{"compound": "bilayer of α-In2Se3-type Ga2S3 (fourfold side down) on α-In2Se3-type Ga2S3 (fourfold side up) sliding from AcBbA BcCaB to AcBbA CaAbC stacking", "system": "registry given bottom first, anions in caps", "method": "r2SCAN+rVV10", "remark": "not checked against measurements", "monolayer 2D elastic constant C12 [N/m]": 47.9}